Calculated properties

Calculations on a two-dimensional structure of PbSe (lead(II) selenide) with DFT (PBEsol) yield an electron affinity (EA) of 3.27 eV.
With DFT (PBEsol), we obtain for orthorhombic CuGaSiO4 (I2_12_12_1) (at 3 GPa) a m_e* of 0.54 mₑ.
With PBE+D3(BJ), we obtain for HfO2 (P-3m1) (+3.6% shear strain between [11-20] and [0001]) a minimum optical phonon frequency ω_min at the Γ point (imaginary modes negative) of 279.1 cm-1, an average ε_∞ of 4.033 and a directionally averaged long-wavelength refractive index of 2.008. Experimentally, unstrained HfO2 (phase not stated) has an electronic permittivity of 4 (refractive index squared) and a refractive index of 2.08 (at 600 nm, 298 K).
With PET-OMAD-S (machine-learned potential), we obtain for orthorhombic Ru2IrAg (Pmm2) (+1% biaxial strain in the (001) plane) an elastic strain energy of 3.671 meV/atom and a mean in-plane normal stress in the tension-positive convention of 4.038 GPa.
With DFT (PBE), we obtain for B3PAsSb (P3m1) a c13 of 34.33 GPa, a c33 of 308.7 GPa, a c44 of 102.8 GPa, a polycrystalline Poisson's ratio ν (Hill average) of 0.146, a theoretical Vickers hardness (H_v, empirical model) of 17.03 GPa and a polycrystalline longitudinal sound velocity of 7.468 km s⁻¹.
Calculations on Na2Ti4Cr2O13 (C2/m) with PBE+U yield an a-axis lattice constant of 15.11 Å, a lattice constant b of 3.758 Å, a c of 9.214 Å and an angle between the a and c axes of the conventional cell of 99.60 °.
With PET-OMat-S (machine-learned potential), we obtain for rhombohedral Co3NiGeSi3 (R3) (remark: without LO-TO splitting) a highest optical phonon frequency at Γ of 405 cm-1.
With MACE-MPA-0 (machine-learned potential), we obtain for orthorhombic InGaTeSe (Ima2) (+2% uniaxial strain along [100]) an elastic strain energy of 1.927 meV/atom and a uniaxial stress (+ tensile, − compressive) of 1.050 GPa.
Calculations on Pb2Hg2SeTe3 (Cm) (+2.4% uniaxial strain along [010], other dimensions held) with DFT (PBE) yield an average nearest-neighbor distance of 2.862 Å, a shortest Hg–neighbor distance in the first coordination shell of 2.736 Å and a longest Hg bond length in the first coordination shell of 2.940 Å.
Calculations on monoclinic Ni4GeSi (C2/m) (at 6 GPa) with DFT (PBEsol) yield a N(E) within ~0.2 eV of E_F of 0.368 states/eV per atom.
Calculations on orthorhombic MoFeGe (Pnma) with DFT (PBE) yield a net magnetic moment μ of 0.00 μ_B/atom.
With r²SCAN+rVV10, we obtain for trigonal ScBN2 (P3m1) a V/N of 10.4 Å³/atom.
Calculations on Ti7SiC8 (P3m1) with optB88-vdW yield a calculated bandgap of 0.00 eV.
Calculations on orthorhombic TaWMo2Se8 (Pmm2) (+2.25% biaxial strain in the (010) plane, other dimensions held) with PBE+D3(BJ) yield a calculated bandgap of 0.00 eV.
Calculations on orthorhombic LiSe2NbO7 (Cmcm) with PBE+D3(BJ) yield an enthalpy of formation of -1.61 eV atom⁻¹.
With DFT (PBE), we obtain for orthorhombic Sc3InN4 (Cmmm) a calculated bandgap of 0.78 eV.
Calculations on PbSrSn2O6 (P4/mmm) with DFT (PBE) yield a m_e* of 0.21 mₑ.
With MACE-MPA-0 (machine-learned potential), we obtain for orthorhombic ZrTiSi4 (Amm2) a V/N of 15.5 Å³/atom.
With PBE+U, we obtain for tetragonal AgNiNbO4 (P4_322) an enthalpy of formation of -1.87 eV atom⁻¹.
Calculations on monoclinic CaVAsO6 (Cm) (+0.5% biaxial strain in the (001) plane) with DFT-LDA yield a calculated bandgap of 2.06 eV.
With DFT (PBE), we obtain for orthorhombic RuCoNiSi6 (Imm2) (+1% biaxial strain in the (001) plane) a N(E) within ~0.2 eV of E_F of 0.393 states/eV per atom, an elastic strain energy of 2.012 meV/atom and a mean in-plane normal stress in the tension-positive convention of 2.160 GPa.
Calculations on trigonal Hf2VCN2 (P3m1) with DFT (PBE) yield an enthalpy of formation of -1.29 eV atom⁻¹.
With PET-OMAD-S (machine-learned potential), we obtain for tetragonal Al2NAs (P-4m2) an incompressibility of 114 GPa.
With DFT-LDA, we obtain for HgMg3S2Se2 (P3m1) (-1% biaxial strain in the (11-20) plane) a calculated minimum direct band gap of 1.016 eV.
Calculations on monoclinic PtNi4 (C2/m) (spins ferromagnetic) with DFT (PBE) yield a N(E) within ~0.4 eV of E_F of 1.456 states/eV per atom, a spin polarization near the Fermi level of -58.63 % and a largest single-site spin moment (m_max) of 0.696 μB.
With DFT (PBE), we obtain for rhombohedral Ta3Nb3Pb2 (R32) (+1.2% biaxial strain in the (0001) plane) a V/N of 19.5 Å³/atom.
With DFT-LDA, we obtain for trigonal GaAl3As4 (P-3m1) a N(E) within ~0.2 eV of E_F of 0.301 states/eV per atom.
Calculations on zinc-blende muriate of potash with DFT (PBEsol) yield a calculated minimum direct band gap of 4.597 eV. In experiments on KCl (Fm-3m), the band gap is 8.4 eV (direct).
Calculations on tetragonal LaSbV2O8 (I-4m2) with DFT (r2SCAN) yield a largest single-site spin moment (m_max) of 0.000 μB.
With DFT (PBE), we obtain for a sheet of GeTe a VBM depth below vacuum of 4.28 eV.
Calculations on tetragonal BaSrF4 (P4/mmm) (+2% biaxial strain in the (100) plane, other dimensions held) with PBE+D3(BJ) yield an elastic strain energy of 5.931 meV/atom and a mean in-plane normal stress in the tension-positive convention of 2.537 GPa.
Calculations on trigonal WMoS3Se (P3m1) (+3% biaxial strain in the (0001) plane, other dimensions held) with PBE+D3(BJ) yield a minimum optical phonon frequency ω_min at the Γ point (imaginary modes negative) of 25.36 cm-1.